Computed values

Sc2BiSe(10-10) (R-3m, No. 166), 6.9 Å film; vdW-DF3-opt1; calculated band gap Eg 0.0 eV
ZrTaC2(100) (P4/nmm, No. 129), 8.0 Å film; DFT-HSE06 (remark: doubtful: it includes the strain energy of another functional's geometry); surface formation energy 3.4 J/m^2
Rb2CuAuIBr5 (Fmm2, No. 42); PET-OMat-S (machine-learned potential); volume 35 A^3/atom
SrBi2O4 (C2/m, No. 12), Lu_Sr, 1 in 4; r²SCAN+D3(BJ)-ATM; calculated widest DOS gap near the Fermi level EF 2.719 eV; calculated energy gap between occupied and unoccupied states 0.000 eV
LaScTiIr2 (I-4m2), (100) surface, 6.4 Å film; DFT-PBEsol; vacuum work function 3.6 eV
CrB-type TaB, Nb_Ta, 1 in 14; SevenNet-l3i5 (machine-learned potential); substitution energy E_sub 0.0 eV
PtS (P42/mmc), Nb substituting for Pt, 1 in 16; DFT-HSE06 (remark: doubtful: it includes the strain energy of another functional's geometry); substitution energy E_sub 1.5 eV
CoCuAl5 (R3m), (11-20) surface, 4.2 Å film; optPBE-vdW; density of states within about 0.2 eV of the Fermi energy 0.531 states/eV per atom; maximum local spin moment 1.380 μ_B